Calculated properties

optB88-vdW//r2SCAN+rVV10 run on OH-terminated amorphous SiO2 (4.1 OH nm⁻²), MoCl5 adsorbed on a full inhibitor layer of pivalic acid (bound by tBuCOOH + OH* → C5H9O2* + H2O; 2.8 per nm²), less one molecule per cell,, 1.45 nm² cell (remark: not checked against measurements; one patch of a glass that a learned potential made; the slab has a lower form) finished: molecular adsorption energy, E(surface + molecule) − E(surface) − E(molecule) = -1.19 eV
ωB97M-V//r2SCAN+rVV10 run on hydrogen-terminated 4H-SiC(0001) surface with one H bonded to each topmost Si, tetrakis(dimethylamido)hafnium adsorbed, 0.98 nm² cell (remark: not checked against measurements; on the hexagonally stacked one of this polytype's two terraces) finished: molecular adsorption energy, E(surface + molecule) − E(surface) − E(molecule) = -0.74 eV
optB88-vdW//r2SCAN+rVV10 run on Ru(0001) (clean surface), (2,4-dimethylpentadienyl)(ethylcyclopentadienyl)ruthenium adsorbed on a full inhibitor layer of acetic acid (bound by AcOH → C2H3O2* + ½ H2; 7.6 per nm²), less one molecule per cell,, 1.57 nm² cell (remark: not checked against measurements) finished: molecular adsorption energy, E(surface + molecule) − E(surface) − E(molecule) = -0.72 eV
HSE06-D3(BJ)//r2SCAN+rVV10 run on OH-terminated amorphous Al2O3 (7.2 OH nm⁻²), diethylzinc adsorbed, 1.11 nm² cell (remark: not checked against measurements; one patch of a glass that a learned potential made; the slab has a lower form) finished: molecular adsorption energy, E(surface + molecule) − E(surface) − E(molecule) = -1.15 eV
rev-vdW-DF2//r2SCAN+rVV10 run on amorphous Si3N4 surface with 4.3 NH2 nm⁻² and 4.3 NH nm⁻², tricarbonyl(trimethylenemethane)ruthenium adsorbed on a full inhibitor layer of dichlorodimethylsilane (bound by SiMe2Cl2 + H* → SiC2H6Cl* + HCl; 2.6 per nm²), less one molecule per cell,, 1.16 nm² cell (remark: not checked against measurements; one patch of a glass that a learned potential made; the slab has a lower form) finished: molecular adsorption energy, E(surface + molecule) − E(surface) − E(molecule) = -0.52 eV
optB88-vdW//r2SCAN+rVV10 run on pristine amorphous HfO2, MoO2Cl2 adsorbed on a full inhibitor layer of (dimethylamino)trimethylsilane (bound by SiMe3(NMe2) → SiC3H9* + C2H6N*; 0.8 per nm²), 1.19 nm² cell (remark: not checked against measurements; includes a rearrangement of the surface; one patch of a glass that a learned potential made) finished: molecular adsorption energy, E(surface + molecule) − E(surface) − E(molecule) = -1.49 eV
r2SCAN+rVV10 run on W(110) (clean surface), methanethiol adsorbed, 1.13 nm² cell finished: molecular adsorption energy, E(surface + molecule) − E(surface) − E(molecule) = -1.90 eV
r2SCAN+rVV10 run on amorphous Si2N2O slab bearing NH2 (1.7 nm⁻²), OH (3.4 nm⁻²) and NH (3.4 nm⁻²), tricarbonyl(trimethylenemethane)ruthenium adsorbed, 1.18 nm² cell (remark: not checked against measurements; one patch of a glass that a learned potential made; the slab has a lower form) finished: molecular adsorption energy, E(surface + molecule) − E(surface) − E(molecule) = -0.73 eV